PBEsol predicts that IrRu<sub>3</sub>GeSi<sub>3</sub> (R3) (at 4.5 GPa) has a volume of 13.1 Å3/atom.
PBEsol predicts that AgIr<sub>3</sub>Ni<sub>2</sub> (P3m1) has a volume of 13.5 Å3/atom.
PET-OMat-S (machine-learned potential) gives YAl<sub>2</sub>BN<sub>4</sub> (Pm) a volume of 12.3 Å3/atom.
PBE gives Mg<sub>2</sub>STe (P-4m2) a volume of 28.2 Å3/atom.
PBE gives GaIn2BAs4 (Cm) (at 4 GPa) a volume of 22.5 Å3/atom.
GFN1-xTB (tight binding) gives Mo<sub>4</sub>S<sub>7</sub>Se (Pm) (+0.75% uniaxial strain along [010]) (remark: doubtful: it relaxed to a cell whose proportions differ from the given one's by over 8%) a volume of 18.3 Å3/atom.
PET-OMat-S (machine-learned potential) gives PtNi<sub>2</sub> (I4/mmm) (+0.8% uniaxial strain along [110]) a volume of 12.6 Å3/atom.
MACE-MPA-0 (machine-learned potential) gives GeBiSbTe4 (No. 12) (-2.4% equibiaxial strain in (001)) a volume of 30.7 Å3/atom.